DFT results

According to r2SCAN meta-GGA, MgS5Zn4 in R3m has a unit-cell parameter a of 3.843 Å, a c lattice constant of 47.24 Å, a calculated density of 3.679 g/cm3, an average nearest-neighbour interatomic distance of 2.342 Å, a shortest Zn–neighbor distance in the first coordination shell of 2.330 Å and a distance from zinc to the furthest atom in its first coordination sphere of 2.350 Å.
At the DFT (PBEsol) level, ScInGaN3 in P3m1 (-2.4% biaxial strain in the (10-10) plane) (remark: doubtful) shows a harmonic mean of the directional hole effective masses of 0.663 mₑ.
According to DFT (PBEsol), Nb3Sn in Pm-3m (remark: doubtful) has an average band velocity magnitude at EF of 3.106 10⁵ m/s.
At the DFT (PBEsol) level, Al4As5Ga4P3 in Pm shows an effective mass of electrons of 0.15 mₑ.
At the DFT (PBEsol) level, CoO4Pt2Zn in P2/m (ε_biax = -2% in the (100) plane) shows an electronic density of states near the Fermi level (within about 0.2 eV) of 0.587 states/eV per atom, a strain energy per atom of 11.62 meV atom⁻¹ and a mean in-plane stress (negative in compression) of -8.679 GPa.
At the PBE+rVV10L level, GeSn in R-3m (+0.75% [11-20] uniaxial strain) shows an electronic density of states near the Fermi level (within about 0.2 eV) of 0.063 states/eV per atom.
According to DFT (PBE), SiSb in Fm-3m has an electronic density of states near the Fermi level (within about 0.2 eV) of 0.440 states/eV per atom, an average band velocity magnitude at EF of 14.04 10⁵ m/s and a total energy with respect to the P-6m2 structure of -340.5 meV atom⁻¹.
According to DFT (PBEsol), Ba3HfZr2O9 in Cmmm (+2.4% shear strain between [100] and [001]) has a theoretical Eg (direct) of 3.349 eV.
According to DFT (PBEsol), CaO6SrTi2 in P4/mmm (at the lattice parameters of CaSrHf2O6) has an effective mass of electrons of 0.62 mₑ.
At the DFT (PBE) level, C4NbTa2Ti in Cmmm (+6.75% [100]/[001] shear strain) shows an electronic density of states near the Fermi level (within about 0.2 eV) of 0.338 states/eV per atom.
At the DFT (PBEsol) level, HfO4Zr in Pc shows a shortest Hf–neighbor distance in the first coordination shell of 2.039 Å and a distance from hafnium to the furthest atom in its first coordination sphere of 2.223 Å.
According to r2SCAN meta-GGA, AgCoCu in Imm2 (remark: doubtful: the average over energy may be far from the value at the Fermi level itself, and can even change the other way) has an electronic density of states near the Fermi level (within about 0.2 eV) of 0.657 states/eV per atom.
According to DFT (PBEsol), CdSnMgO3 in Pmm2 has a theoretical Eg of 0.51 eV.
At the PBEsol+U level, GeO4Zr in P-4m2 (at the lattice parameters of ZrTiO4) shows a theoretical Eg of 0.70 eV.
According to r2SCAN meta-GGA, AsIn2P in Cm has a theoretical Eg of 0.27 eV.
At the PBE+SOC level, NaCl-type ITl shows a Voigt–Reuss–Hill shear modulus of 5.92 GPa, an aggregate Young's modulus Y (VRH) of 15.55 GPa, a C11 of 32.21 GPa, a C12 of 4.67 GPa and a C44 of 3.09 GPa.